Compound, System, Method, Remark, Result
N_O defect in melt-quenched amorphous InGaZnO₄ (quench rate: 3 K/ps), "on a host O site, original nearest neighbours Ga (1.84 Å), Ga (1.86 Å) and In (2.20 Å)", r2SCAN meta-GGA, "a learned potential made the glass; not checked against measurements, and a related check on crystals missed; one site in one model; includes a lasting rearrangement of the glass", (+/−) level relative to the valence band maximum 0.49 eV
a-SiO₂ functionalized with OH at 4.1 groups/nm², "N atom (in C4H13N2Si; bonded to 2 C and Si) of the adsorbed product of the step O-H* + SiH(NMe2)3 → O-SiH(NMe2)2* + HNMe2, surface concentration Γ = 0.69 nm⁻²", r²SCAN on r²SCAN+rVV10 geometries, "one small patch, and a learned potential made the glass; the surface is metastable, as it has a lower form; the product may have lower forms", "Bader effective charge of nitrogen in the ground state -1.58 e; atoms-in-molecules (AIM) charge on N with the core vacancy present and its charge counted -1.34 e; number of electrons gained by the adsorbate on core-hole formation from Bader analysis, which overestimates the charge transfer 0.09"